Calculated properties

Formula  System  Functional  Remark  Result
NH2/NH-terminated a-Si3N4 (4.3 NH2 nm⁻², 4.3 NH nm⁻²)  etch step (*N)2Si(OH)2 + H2O(g) + H2O(g) → (*N)Si(OH)3 + *NH + H2O(g) (H2O breaking the Si-N back bond, with a second H2O as the proton's relay; once the site has reacted with 1 H2O), central Si with r(Si–O) = 1.63, 1.66 Å and r(Si–N) = 1.75, 1.79 Å before reaction, scissile bond 1.75 Å, A_cell = 1.16 nm²  RPBE//r2SCAN+rVV10  not checked against measurements; its edge-sharing tetrahedra may be unusually reactive; one patch of a glass that a learned potential made; one site of one small amorphous model; the surface is metastable, as it has a lower form  net energy change from isolated reactants to isolated products 1.11 eV; E(adsorbed products) − E(separated reactants) 1.07 eV
Si–O bond cleavage in the low-k organosilicate cluster model Si(CH3)2(OH)–OSiH3 by HF with HCl in aqueous solution  explicit solvation by 3 extra waters, 1 molar etchant in preassociated form, associative channel, distinct from the lowest channel identified  ωB97M-V/SMD//B3LYP-D4  this method missed its lab check  Gibbs free energy barrier at 25 °C (largest rise from the reactants or any preceding minimum) 63.9 kJ mol⁻¹
hydroxylated α-Al2O3(0001) with 15.3 bridging OH/nm²  reaction OH* + EtSH → SEt* + H2O (surface group's replacement), surface supercell of 1.37 nm²  RPBE//r2SCAN+rVV10  not checked against measurements; a lower path may exist; the path ends above the lowest product, and the step's own rise may be far lower; the product isn't quite the equation's  overall reaction barrier, maximum energy rise from any state to a subsequent state, including product desorption 2.79 eV
decomposition of surface-bound Al(CH2CHCH2)(C2H5)2 to surface-bound Al(C2H5)2 and CH2CHCH2 on aluminum-terminated NiAl(100)  -  optB88-vdW//rev-vdW-DF2  the same calculation in rev-vdW-DF2 missed its lab check  ETS − EIS, with the adsorbed reactant as initial state 0.16 eV; ETS relative to the gas-phase reactant -2.73 eV